DFT results

We ran r2SCAN meta-GGA on Zn6SeO5 in P31m, trigonal and found that its density is 5.778 g/cm³, its mean distance to the nearest neighbour is 2.008 Å, its lattice constant a is 5.815 Å, its lattice constant c is 5.411 Å, its mean distance from O to its 4 nearest neighbours is 1.993 Å and its mean distance from Se to its 4 nearest neighbours is 2.407 Å.
We ran OFR2 on GaTaHfC in P-3m1, trigonal and found that its formation energy is -0.7 eV per atom.
When Ti2N in P-3m1 is calculated with MACE-MPA-0 (machine-learned potential) (remark: doubtful: the cell is unstable against strain in DFT), the bulk modulus is 173 GPa.
When TaVPd2Si4 in P4/mmm is calculated with HSE06 hybrid DFT (remark: without LO-TO splitting), the highest zone-center phonon is 362 cm⁻¹.
When ZrAl2MgO6 in P-3m1, trigonal is calculated with DFT (PBEsol), the lowest optical phonon at the zone centre (negative if imaginary) is 124.0 cm⁻¹, the mean electronic relative permittivity is 4.128 and the long-wavelength refractive index (mean over directions) is 2.032.
When Pb2SrBr5Cl in Cm, monoclinic (keeping the CaPb2Br5Cl lattice) is calculated with r2SCAN meta-GGA, the mean distance to the nearest neighbour is 2.962 Å and the mean distance from the Sr site to its 6 nearest neighbours is 2.991 Å.
When Sc2Ir3Zn in P-3m1 is calculated with r2SCAN meta-GGA, the volume is 15 Å³ per atom.
We ran r2SCAN meta-GGA on GaAgBaGe2 in I-4m2, tetragonal and found that its density of states within about 0.2 eV of the Fermi level is 0.264 states/eV per atom, its Drude plasma energy (mean over directions) is 3.087 eV, its Drude plasma energy (in the basal plane) is 3.153 eV, its Drude plasma energy (along c) is 2.953 eV, its resistivity times mean free path, ρλ (mean over directions) is 35.87 10⁻¹⁶ Ω m² and its resistivity times mean free path, ρλ (in the basal plane) is 34.90 10⁻¹⁶ Ω m².